formula & space group & system & method & remark & result \\
\hline
TiN & Fm-3m & (111) biaxial tension, equal in-plane strains, zero out-of-plane normal stress & DFT (r2SCAN) & past the first instability in r2SCAN & lowest phonon frequency at 10% biaxial strain (small-supercell wavevectors, translational modes excluded, negative if imaginary) -1.92 THz; lowest phonon frequency at 16% biaxial strain (small-supercell wavevectors, translational modes excluded, negative if imaginary) -4.96 THz \\
Ru(0001) with 1.0 F per nm² on its terrace & - & etch step *RuO3 + *F → RuO3F(g) (the Ru is an adatom, and takes F from the terrace), 1.01 nm² cell & RPBE//r2SCAN+rVV10 & not checked against measurements; other bonds change too & Ea 0.54 eV \\
Rh & Fm-3m & free-standing 0.22 nm thick (111) film, 1 atomic layer & PBEsol on rescaled r2SCAN geometries & not checked against measurements & excess energy with respect to bulk at 0 K 2.075 eV atom⁻¹; effective surface energy γ_eff at 0 K (excess energy per nominal area) 2.69 J m-2 \\
zinc-blende AlSb & - & arsenic in an interstitial position (As_i), using elemental reference phases for the atomic chemical potentials & hybrid DFT (HSE06) & a lower state may be missing; not checked against measurements & ΔHf (EF = E_VBM + Eg/2) 2.58 eV; preferred defect charge q with the electron chemical potential at mid-gap -1 e; formation energy at the VBM for charge state +1 2.18 eV; formation energy at the VBM for charge state 0 2.76 eV; formation energy at the VBM for charge state -1 3.46 eV \\
gas-phase reaction HfCpCl3 + Si(OH)(NH2)3 → Hf(OSi(NH2)3)Cl3 + CpH & - & second reactant: a molecular model of a silanol on nitride; surface modeled: silicon nitride & ωB97X-D3(BJ) & the new group bends back onto the metal, which a surface may not allow & entropy of reaction at 298 K and 1 bar -17.5 J/(mol K); ΔZPE_rxn -0.5 kJ mol⁻¹ \\
the reaction Ir(cod)Cp(g) + 13 NH3(g) → Ir(s) + 13 HCN(g) + 43/2 H2(g) & - & cod: 1,5-cyclooctadiene & ωB97M(2) with measured sublimation enthalpies & the same calculation in ωB97M-V missed its lab check & change in enthalpy on reaction, ΔH, at 298 K 23.16 eV \\
H-transfer step from adsorbed CH2CHCH to the Co(0001) surface, CH2CHCH* → CHCHCH* + H* & - & - & rev-vdW-DF2 & this method missed its lab check & energy barrier for the surface reaction from the adsorbed initial state 0.41 eV \\
Sn substituting for Ni at the (110) twin boundary in MnP-type NiSi & - & 1.47 solute atoms per nm² & DFT (r2SCAN) & not checked against measurements & most-stable-site segregation energy, bulk NiSi same-site reference, negative when bound -0.80 eV \\